DFT results

crystal & symmetry & functional & remark & result \\
\hline
Ag3VSe2S2 & Cmm2 & r2SCAN and r2SCAN+rVV10 & signs depend on the cell's orientation & ions' part of the Pockels coefficient (r33) -0.20 pm/V; ions' part of the Pockels coefficient (r13) 0.48 pm/V; ions' part of the Pockels coefficient (r51) -0.10 pm/V; ions' part of the Pockels coefficient (r23) 0.00 pm/V; ions' part of the Pockels coefficient (r42) -0.18 pm/V \\
Rb2ThF6 & P-62m & r2SCAN & signs depend on the cell's orientation & ions' part of the Pockels coefficient (r11) 0.75 pm/V \\
8H-SiC & P63mc & r2SCAN & signs depend on the cell's orientation & ions' part of the Pockels coefficient (r33) 0.64 pm/V; ions' part of the Pockels coefficient (r13) -0.25 pm/V; ions' part of the Pockels coefficient (r51) -0.25 pm/V \\
SrCaMo2O8 & I-4m2 & r2SCAN & signs depend on the cell's orientation & ions' part of the Pockels coefficient (r13) 1.03 pm/V; ions' part of the Pockels coefficient (r51) 0.36 pm/V \\
CsSi(P2O7)F & P21 & r2SCAN & signs depend on the cell's orientation & ions' part of the Pockels coefficient (r22) -1.42 pm/V; ions' part of the Pockels coefficient (r43) 0.61 pm/V; ions' part of the Pockels coefficient (r61) 0.54 pm/V; ions' part of the Pockels coefficient (r32) 0.40 pm/V; ions' part of the Pockels coefficient (r12) 0.21 pm/V; ions' part of the Pockels coefficient (r63) 0.06 pm/V \\
Sr2Si5N8 & Pmn21 & r2SCAN & signs depend on the cell's orientation & ions' part of the Pockels coefficient (r23) 0.53 pm/V; ions' part of the Pockels coefficient (r13) 0.16 pm/V; ions' part of the Pockels coefficient (r33) -0.48 pm/V; ions' part of the Pockels coefficient (r42) 0.10 pm/V; ions' part of the Pockels coefficient (r51) -0.47 pm/V \\
Na2HPO3·5H2O & Pmn21 & r2SCAN and r2SCAN+rVV10 & signs depend on the cell's orientation & ions' part of the Pockels coefficient (r23) 0.40 pm/V; ions' part of the Pockels coefficient (r13) -0.21 pm/V; ions' part of the Pockels coefficient (r51) -0.18 pm/V; ions' part of the Pockels coefficient (r42) 0.22 pm/V; ions' part of the Pockels coefficient (r33) 0.01 pm/V \\
Cu3VTe2Se2 & Cmm2 & r2SCAN & signs depend on the cell's orientation & ions' part of the Pockels coefficient (r51) 0.22 pm/V; ions' part of the Pockels coefficient (r33) -0.34 pm/V; ions' part of the Pockels coefficient (r13) 0.81 pm/V; ions' part of the Pockels coefficient (r42) -0.47 pm/V; ions' part of the Pockels coefficient (r23) -0.22 pm/V \\